First-principles data

| Compound | Symmetry | Theory | Lowest Γ-point phonon frequency excluding acoustic modes (imaginary reported as negative) [cm⁻¹] | Average high-frequency dielectric constant | Long-wavelength refractive index n$_∞$ averaged over polarisation directions | Linear birefringence (e-ray index minus o-ray index) |
|---|---|---|---|---|---|---|
| Mg$_2$Be$_3$S$_2$Se$_3$ | No. 160 | DFT-PBEsol | 39.90 | 5.343 | 2.311 | -0.009 |